Simulation summary

crystal, functional, remark, base-10 logarithm of the forward reaction rate constant in s⁻¹ at 200 °C, base-10 logarithm of the forward reaction rate constant in s⁻¹ at 300 °C, base-10 logarithm of the forward reaction rate constant in s⁻¹ at 400 °C, "common logarithm of the rate constant of the back reaction in s⁻¹ per site, at 300 °C and unit coverages"
dissociation of adsorbed BF2 into adsorbed BF and F on Mo(111), harmonic transition-state theory on r²SCAN+rVV10//rev-vdW-DF2, the same calculation in rev-vdW-DF2 missed its lab check on barriers, 8.5, 9.3, 9.9, 5.2